First-principles data

compound  theory  remark  result
one adsorbed Cl atom on an Cu(110) substrate  r²SCAN+rVV10  -  nearest-neighbor Cu distance at the saddle point of the minimum-barrier hop 2.31 Å; z_TS − z_top(clean) for the lowest-barrier hop 1.56 Å; Bader charge in the transition state (TS) of the easiest hop -0.59 e; magnitude of the adatom's Hirshfeld spin moment at the transition state of the lowest-barrier hop 0.00 μB
step CH2NH* → CH2* + NH* on the θ phase of CuAl2, (101) facet, Al/Cu-terminated  harmonic transition-state theory on optB88-vdW//rev-vdW-DF2  the same calculation in rev-vdW-DF2 missed its lab check on barriers  lg(k_fwd/s⁻¹) at 200 °C -0.2; lg(k_fwd/s⁻¹) at 300 °C 2.3; lg(k_fwd/s⁻¹) at 400 °C 3.9; common logarithm of the rate constant of the back reaction in s⁻¹ per site, at 300 °C and unit coverages -2.1; log10 of the fraction of gas-phase collisions with the surface that lead to reaction at 300 °C -1.2